Simulation summary

- triclinic Zn30OTe23S6 in P1: HSEsol computed band gap E_g 1.4 eV
- tetragonal Ba3Mg2Sc2As2O5 in I4/mmm: r2SCAN formation energy per atom -2.6 eV atom⁻¹
- monoclinic NaLaCuWO6 in P2_1/m: HSE06 magnetic moment per atom 0.0 Bohr magnetons per atom
- CsTa4WSi10N20 in Amm2: r2SCAN formation energy per atom -1.2 eV atom⁻¹